Simulation summary

YNbO4 (space group P21), (100) surface, 15.3 Å film by PBEsol => average nearest-neighbor distance ⟨dNN⟩ 1.996 Å, slab thickness between the outermost nuclei 14.72 Å, smallest interatomic separation 1.818 Å
ordered Al0.5In0.5N (110) surface (space group P4/mmm), thickness t = 6.6 Å by PBEsol => average nearest-neighbor distance ⟨dNN⟩ 2.091 Å, slab thickness between the outermost nuclei 4.640 Å, smallest interatomic separation 1.960 Å